| Crystal | Symmetry | Theory | Narrowing of the bands at the Fermi level by G0W0 from r2SCAN [%] | Occupied bandwidth by G0W0 from r2SCAN [eV] | Quasiparticle weight Z at the Fermi level by G0W0 from r2SCAN |
|---|---|---|---|---|---|
| NaSn4Se8 | R-3m | G0W0@r2SCAN | -4 | 1.00 | 0.628 |
| BiGe4Te5 | R-3m | G0W0@r2SCAN | -3 | 9.51 | 0.749 |
| ZrSiSe | P4/nmm | G0W0@r2SCAN | -3 | 11.71 | 0.725 |
| K2SnBi | Pbcm | G0W0@r2SCAN | -5 | 4.04 | 0.676 |
| Ba8Nb7O24 | P3m1 | G0W0@r2SCAN | -10 | 1.20 | 0.586 |
| Pb4InTe5 | I4/mmm | G0W0@r2SCAN | -5 | 9.23 | 0.736 |
| SnSe3 | P2_1/m | G0W0@r2SCAN | -8 | 8.35 | 0.684 |
| NaBaNb2O6 | P4/mmm | G0W0@r2SCAN | 8 | 0.63 | 0.636 |
| In3Te2 | R-3m | G0W0@r2SCAN | -2 | 7.61 | 0.718 |
| GaZr4Se8 | F-43m | G0W0@r2SCAN | -3 | 6.29 | 0.635 |